Sn3Ge4Si3 [Cm, no. 8]
functional: PET-MAD-S 1.6 (machine-learned potential)
shear modulus (Hill average): 34.59 GPa
Young's modulus (Hill average): 87.22 GPa
Poisson's ratio (Hill average): 0.261
Vickers hardness (empirical estimate): 5.223 GPa
longitudinal speed of sound in a polycrystal: 4.736 km/s
transverse speed of sound in a polycrystal: 2.694 km/s

V3CN2 [R32, no. 155]
functional: MACE-MPA-0 (machine-learned potential)
shear modulus (Hill average): 133.5 GPa
Young's modulus (Hill average): 352.8 GPa
elastic constant C11: 526.4 GPa
elastic constant C12: 222.0 GPa
elastic constant C13: 203.8 GPa
elastic constant C33: 655.4 GPa

WSSe [P-3m1, no. 164]
functional: MACE-MPA-0+D3(BJ) (machine-learned potential)
shear modulus (Hill average): 32.41 GPa
Young's modulus (Hill average): 83.17 GPa
elastic constant C11: 218.2 GPa
elastic constant C12: 36.19 GPa
elastic constant C13: 14.91 GPa
elastic constant C33: 79.38 GPa

SnAlS2F [P4/mmm, no. 123]
functional: PET-MAD-S 1.6 (machine-learned potential)
shear modulus (Hill average): 64.96 GPa
Young's modulus (Hill average): 159.2 GPa
elastic constant C11: 184.2 GPa
elastic constant C12: 70.86 GPa
elastic constant C13: 36.52 GPa
elastic constant C33: 213.9 GPa